{"formula": "Rb2PdBr4Cl2(101)", "sg": "I4/mmm", "case": "5.9 Å film", "xc": "sX-LDA", "IP [eV]": 7.03}
{"formula": "K2Mg2Si2O7(10-10)", "sg": "P-31m", "case": "13.2 Å film", "xc": "DFT (LDA)", "IP [eV]": 4.03}